We ran GGA-PBEsol on CaCu2Al in R3m, #160 and found that its elastic constant C13 is 19.47 GPa, its elastic constant C33 is 86.07 GPa, its elastic constant C44 is 8.79 GPa and its Poisson's ratio (Hill average) is 0.325.
We ran r²SCAN on Sc2InAlN4 in P4/mmm, #123 and found that its hole mass (harmonic mean over directions) is 0.340 m_e.